PET-MAD-S 1.6+D3(BJ) (machine-learned potential) gives NaIrS2 [R-3m] a wavenumber of the lowest-lying optical phonon at the Brillouin zone centre (negative if imaginary) of 141.6 cm⁻¹.
DFT-LDA predicts that wurtzite gallium monophosphide [P6₃mc, hexagonal] ((11-20)-plane biaxial strain: +1.5%) has a strain energy of 5.392 meV/atom and a mean biaxial stress (tension positive) of 2.869 GPa.